1. BaSrZnAl intermetallic in R3m, neutral Sr vacancy, 28-atom cell, from the pure elements: SevenNet-0 (machine-learned potential) energy of formation 1.23 eV
2. cadmium iodide (CdI3) in C2, neutral I vacancy (site 1 of 4), 32-atom cell, Cd-rich: GGA-PBEsol energy of formation 1.27 eV
3. Tl5Te2Br in I4/mcm, neutral Tl vacancy (12-fold site), 32-atom cell, from the pure elements: GGA-PBEsol (remark: doubtful: a label or description may not fit the structure that was computed) energy of formation 0.79 eV
4. Pt2PdAl intermetallic in P4/mbm, neutral antisite Pd on the Al sublattice, 32-atom cell, from the pure elements: GGA-PBEsol energy of formation 3.28 eV
5. titanium tantalum niobium carbide (Ti4TaNb3C8) in C2/m, neutral Nb vacancy (site 1 of 2), 48-atom cell, from the pure elements: MACE-MPA-0 (machine-learned potential) energy of formation 5.89 eV
6. Ga2Al3As3Sb2 in Imm2, neutral Al vacancy (next to 4 Sb), 30-atom cell, from the pure elements: r2SCAN+rVV10+SOC (remark: doubtful: it includes the strain energy of another functional's geometry) energy of formation 2.39 eV
7. titanium iridium germanide (Ti6IrGe2) in P-62m, neutral Ge vacancy, 27-atom cell, from the pure elements: GGA-PBEsol energy of formation 3.87 eV
8. Ge11C in C2, neutral Ge vacancy (site 4 of 6), 24-atom cell, Ge-rich: mBEEF (remark: doubtful: it includes the strain energy of another functional's geometry) energy of formation 1.37 eV
9. strontium silver arsenide (SrAg6As2) in P4/mmm, neutral antisite Sr on the Ag sublattice (site 3 of 3), 36-atom cell, from the pure elements: r2SCAN+SOC (remark: doubtful: it includes the strain energy of another functional's geometry) energy of formation -0.49 eV
10. Mg3ZrPt2 intermetallic in Pmc21, neutral antisite Mg on the Pt sublattice (next to 5 Mg and 4 Zr), 24-atom cell, from the pure elements: HSE06 (remark: doubtful: it includes the strain energy of another functional's geometry) energy of formation 3.35 eV
11. SrRhAuGa2 intermetallic in P4/nmm, neutral antisite Rh on the Au sublattice, 30-atom cell, from the pure elements: BEEF-vdW (remark: doubtful: it includes the strain energy of another functional's geometry) energy of formation -0.38 eV
12. indium gallium arsenide (InGaAs2) in P-4m2, neutral antisite In on the Ga sublattice, 32-atom cell, from the pure elements: r2SCAN+SOC energy of formation 0.12 eV
13. indium gallium phosphide (InGa6P7) in R3, neutral antisite P on the Ga sublattice (site 1 of 2), 28-atom cell, from the pure elements: HSE06 (remark: doubtful: it includes the strain energy of another functional's geometry) energy of formation 3.33 eV
14. potassium gallium antimonide (KGaSb4) in Pnma, neutral K vacancy, 48-atom cell, from the pure elements: HSE06 (remark: doubtful: it includes the strain energy of another functional's geometry) energy of formation 2.25 eV
15. In5Al2PAs6 in Imm2, neutral H interstitial, 28-atom cell, from the pure elements: PET-OMat-S (machine-learned potential) energy of formation 1.15 eV
16. HfTiSe3Te in P21/m, neutral interstitial Cu, 24-atom cell, from the pure elements: PET-OMat-S (machine-learned potential) (remark: doubtful: it includes the strain energy of another functional's geometry) energy of formation 0.22 eV